Relaxed structures from a DFT study of the gas-phase ligand exchange CoCl2 + Al(C2H5)3 → Co(C2H5)Cl + Al(C2H5)2Cl

They can include metastable forms and fragments. Learned potentials proposed many of the starting structures.

A free molecule (2 C, 1 Cl, 1 Co and 5 H atoms, quartet), relaxed in ωB97X-D3(BJ):
9
pbc="F F F"
Co 0.224 1.392 1.126
C -0.165 0.405 -0.515
H -1.188 0.681 -0.836
H 0.513 0.786 -1.303
C -0.035 -1.119 -0.385
H -0.722 -1.527 0.375
H -0.263 -1.637 -1.333
H 0.986 -1.42 -0.095
Cl 0.648 2.439 2.965

The products' complex (1 Al, 6 C, 2 Cl, 1 Co and 15 H atoms, quartet), relaxed in ωB97X-D3(BJ):
25
pbc="F F F"
Co -1.572 0.65 -0.012
Cl 0.374 1.855 -0.446
Cl -0.861 -1.162 -1.293
Al 1.207 -0.229 -0.932
C -2.968 0.846 1.345
H -3.871 0.364 0.922
H -3.188 1.93 1.398
C -2.65 0.286 2.732
H -1.764 0.769 3.176
H -2.446 -0.797 2.698
H -3.486 0.434 3.439
C 2.159 -0.141 -2.628
H 3.113 0.394 -2.463
H 2.45 -1.167 -2.919
C 1.373 0.527 -3.767
H 1.942 0.558 -4.712
H 1.104 1.566 -3.514
H 0.43 -0.007 -3.972
C 1.794 -0.954 0.782
H 2.082 -2.012 0.644
H 2.718 -0.435 1.097
C 0.731 -0.842 1.885
H -0.194 -1.378 1.61
H 0.459 0.21 2.079
H 1.061 -1.263 2.849

An intermediate (1 Al, 6 C, 2 Cl, 1 Co and 15 H atoms, quartet), relaxed in ωB97X-D3(BJ):
25
pbc="F F F"
Co -1.739 -0.732 -1.42
Cl -2.499 -0.417 0.849
Cl -2.863 -1.252 -3.178
Al -0.317 -0.033 0.388
C 0.856 0.559 1.816
H 0.682 -0.076 2.703
H 1.907 0.38 1.527
C 0.647 2.039 2.177
H 1.295 2.363 3.008
H -0.394 2.239 2.481
H 0.864 2.7 1.322
C -0.621 1.24 -1.184
H -0.9 2.119 -0.571
H -1.409 1.268 -1.97
C 0.749 1.438 -1.852
H 0.988 0.6 -2.527
H 0.802 2.363 -2.447
H 1.562 1.489 -1.106
C 0.05 -1.82 -0.545
H -0.344 -2.21 -1.518
H 1.11 -1.639 -0.806
C -0.079 -2.938 0.501
H 0.389 -3.88 0.172
H 0.399 -2.652 1.453
H -1.136 -3.148 0.727

An intermediate (1 Al, 6 C, 2 Cl, 1 Co and 15 H atoms, quartet), relaxed in ωB97X-D3(BJ):
25
pbc="F F F"
Co 0.032 1.553 -1.458
Cl -1.662 1.669 0.115
Cl 0.969 2.904 -2.854
Al -0.646 -0.41 0.14
C -1.342 -1.242 -1.506
H -2.43 -1.393 -1.39
H -0.913 -2.25 -1.646
C -1.074 -0.4 -2.762
H -1.556 -0.781 -3.678
H 0.002 -0.336 -3.007
H -1.49 0.633 -2.679
C -0.773 -1.195 1.92
H -0.391 -2.232 1.866
H -1.855 -1.306 2.127
C -0.101 -0.448 3.081
H -0.302 -0.922 4.056
H 0.995 -0.414 2.961
H -0.451 0.595 3.149
C 1.313 0.276 -0.317
H 1.857 0.202 -1.279
H 1.5 -0.734 0.105
C 1.955 1.34 0.588
H 1.428 1.421 1.55
H 1.919 2.34 0.12
H 3.017 1.131 0.797
